When BaRbFe4As4 (space group Cmmm) (spins ferromagnetic) is calculated with DFT (LDA), the total DOS at the Fermi energy is 0.881 states/eV per atom and the highest spin moment of any atom is 0.000 μB. When ordered AgBiSe1.5S0.5 (space group #44) is calculated with DFT (PBE), the formation enthalpy is -0.22 eV per atom. We ran MS2 on NaScNb2O6 (space group P4/mmm) and found that its calculated bandgap energy is 0.00 eV. We ran DFT (PBEsol) on cubic BaZrO3 (space group Pm-3m) (+2.4% uniaxial strain along [111], other dimensions held) and found that its CBM effective mass is 0.48 m0. When ordered Sn0.625Ge0.375O (space group #8) is calculated with DFT (LDA), the CBM effective mass is 0.38 m0. When Hf2W (space group #65) (-1.2% uniaxial strain along [010]) is calculated with PET-MAD-S 1.6 (machine-learned potential), the V/N is 19.6 A^3/atom. When Zn3CdF8 (space group Pm-3m) is calculated with DFT (PBE), the lowest optical phonon frequency at Γ (imaginary shown as negative) is -188.4 cm^-1, the average ε∞ is 2.842, the n∞ (orientational average) is 1.686 and the extraordinary minus ordinary refractive index is 0.000. When CSi3O8 (space group #12) is calculated with DFT (PBE) (remark: doubtful), the CBM effective mass is 0.69 m0. When ordered Sn0.5Ge0.5 (space group #156) (-2.4% biaxial strain in the (0001) plane) is calculated with AM05, the DOS near EF (about ±0.2 eV) is 0.127 states/eV per atom. We ran TPSS on Mo6IrPt (space group #200) and found that its DOS near EF (about ±0.2 eV) is 1.194 states/eV per atom. We ran r²SCAN+rVV10 on ordered TiS0.5Se1.5 (space group #156) and found that its V/N is 21.7 A^3/atom. When ordered Ge0.25Si0.75O2 (space group #12) is calculated with revPBE+D3(BJ), the directionally averaged hole effective mass (harmonic mean) is 1.254 m0.